DFT-PBEsol predicts that La5InS4 (space group I4/m) has a magnetization M of 0.00 Bohr magnetons per atom.